First-principles data

compound  symmetry  system  method  remark  surface energy γ [J m-2]  experiment
(10$\bar{1}$1) Mn$_2$Al$_5$ surface  P6$_3$/mmc, No. 194  -  r2SCAN  -  1.59  -
(110) PbTi$_2$SnO$_6$ surface  P4mm, No. 99  -  r2SCAN  -  0.78  -
(041) Mn$_2$FePb$_3$ surface  Cmmm, No. 65  -  r2SCAN  -  0.80  -
(001) Ag$_2$MgO$_4$ surface  I4$_1$/amd, No. 141  -  r²SCAN+U+rVV10  -  0.85  -
Mg3Nb6O11  P-3m1  (0001) surface  PBEsol  may be polar  1.50  -
(331) face-centered cubic Ni surface  -  -  r2SCAN  -  2.46  Ni (Fm-3m): mean surface energy 2.3 J/m²
(110) SnSb$_4$Se$_8$ surface  F$\bar{4}$3m, No. 216  -  r²SCAN+rVV10  -  0.26  -
(CS2)(S12)  R-3m  (10-12) surface  r²SCAN+rVV10  -  0.14  -
BiMnVO5  P-1  (100) surface  r²SCAN+U  -  0.46  -
(103) MgGa$_2$SnAs$_4$ surface  I$\bar{4}$2m, No. 121  -  r²SCAN+rVV10  -  0.82  -
(001) Sc$_3$TeS surface  P2$_1$/m, No. 11  -  r2SCAN  -  0.94  -
(0001) YInTe$_2$ surface  R$\bar{3}$m, No. 166  -  r2SCAN  may be polar  0.47  -
(10$\bar{1}$1) Ba$_3$Tc$_2$O$_8$ surface  R$\bar{3}$m, No. 166  -  r2SCAN  -  0.56  -
(111) CaCu$_2$V$_2$O$_8$ surface  P2$_1$/c, No. 14  -  r²SCAN+U  -  0.64  -
(10$\bar{1}$) Mg$_{16}$HfTi$_7$O$_{32}$ surface  C2, No. 5  -  r2SCAN  -  2.05  -
(001) Fe$_3$Pd$_4$ surface  C2/m, No. 12  -  r2SCAN  -  1.80  -
YMn₇O₁₂(321) surface  Im3̄, No. 204  -  r2SCAN  -  1.23  -
(0001) Y$_2$Co$_3$Si surface  R$\bar{3}$m, No. 166  nonmagnetic calculation  r2SCAN  -  1.55  -
BaMg2  P63/mmc  (0001) surface  r2SCAN  -  0.58  -
(103) BaGaBi$_2$ surface  I4/mmm, No. 139  -  r²SCAN+rVV10  -  0.52  -
(110) CuAl2-type FeSn$_2$ surface  -  -  r2SCAN  -  0.78  -
(130) RbNd$_2$CuS$_4$ surface  Cmcm, No. 63  -  r²SCAN+rVV10  may be polar  0.80  -
(11$\bar{2}$3) ThB$_2$C surface  R$\bar{3}$m, No. 166  -  r2SCAN  -  1.76  -
(21$\bar{1}$) Hf$_4$ON surface  P2$_1$/c, No. 14  -  r2SCAN  -  2.18  -